| Compound | Case | Method | Remark | ΔE vs. bulk rutile (P42/mnm) [meV per cation] |
|---|---|---|---|---|
| free-standing TiO2(101) thin film (rutile, P42/mnm, 3 cation layers) | bare surfaces | r2SCAN+rVV10 | not checked against measurements; these methods wrongly put other TiO2 phases below rutile | 829.3 |